First-principles data

[r2SCAN+D3(BJ)] C₅H₉Br₄Hg₂NO₂ in P1, no. 1 (remark: doubtful): hole effective mass m_h* harmonically averaged over directions = 1.627 mₑ
[r²SCAN] BaAl2HfO6 in P4/mmm: hole effective mass m_h* harmonically averaged over directions = 2.015 mₑ
[PBEsol+D3] chalcopyrite CuGaS₂, -3% strain along [110], no Poisson relaxation: hole effective mass m_h* harmonically averaged over directions = 0.395 mₑ [experiment: unstrained CuGaS2 (chalcopyrite, I-42d): hole mass = 0.69 m_e]
[r²SCAN] MgScNO in Pbcm, no. 57, under 6 GPa (remark: doubtful): hole effective mass m_h* harmonically averaged over directions = 0.508 mₑ
[LDA] C₁₂O₁₂Ru₄S₄ in I4̄3m, no. 217, under 4.5 GPa: hole effective mass m_h* harmonically averaged over directions = 3.571 mₑ
[rVV10] Pb4AtI7 in Cm: hole effective mass m_h* harmonically averaged over directions = 0.583 mₑ
[HSE06] CsAs₄N₃O₆ in P6/mmm, no. 191, sheared by +5.4% between the [11̄00] and [112̄0] axes (remark: doubtful): hole effective mass m_h* harmonically averaged over directions = 2.254 mₑ
[r²SCAN] YbFCl in P4/nmm, no. 129 (remark: doubtful): hole effective mass m_h* harmonically averaged over directions = 2.318 mₑ